First-principles data

An O vacancy (charge 0; 4.4 Å into the amorphous SiO2 from the interface; nearest its centre are Si at 1.3 Å, Si at 1.3 Å and O at 2.0 Å) in a stack of SiO2 on 4H-SiC(11-20) was studied in PBEsol on HSE06 geometries (remark: atoms' shifts narrowly missed their lab check; one small model of the interface), where its initial-state Si 2p XPS shift produced by the defect at a single atomic site 4.0 Å from its center equals 0.04 eV, its initial-state O 1s XPS shift produced by the defect at a single atomic site 4.0 Å from its center equals -0.01 eV and its defect-induced initial-state O 1s binding-energy shift averaged over 2 atoms 4.1 Å from the defect center equals -0.04 eV.

A Si dangling bond (backed by two Si and one O) with added F (charge 0; 0.1 Å into the amorphous SiO2 from the Si/SiO2 interface at the channel's upper face; nearest its centre are Si at 0.8 Å, F at 0.8 Å and O at 2.0 Å) in a stack of La-doped HfO2/SiO2 gate stack on Si(001) was studied in PBEsol on HSE06 geometries (remark: atoms' shifts narrowly missed their lab check; one small model of the interface), where its defect-induced initial-state Si 2p binding-energy shift averaged over 2 atoms 4.1 Å from the defect center equals 0.01 eV, its defect-induced initial-state Si 2p binding-energy shift averaged over 2 atoms 4.3 Å from the defect center equals 0.02 eV and its initial-state O 1s XPS shift produced by the defect at a single atomic site 4.7 Å from its center equals -0.01 eV.